First-principles data

According to r2SCAN + T-matrix and Boltzmann transport, Sb on In's site in zinc-blende InP (space group F-43m) (charge +2, no free-carrier scattering, 1e20 defects/cm³) (remark: this method missed its lab check on dopants that give free carriers; the defect's scattering is probably a little low) has a lattice thermal conductivity at 300 K with defect scattering from force-constant changes only of 39.9 W/(m·K).